Simulation summary

| Formula | Space group | Theory | Atomic volume [Å^3/atom] |
|---|---|---|---|
| Li2Tl2PaSe4 | C2/m | r2SCAN+rVV10 | 26.0 |
| monoclinic Sc₃CSeF | P2₁/m | r2SCAN meta-GGA | 16.2 |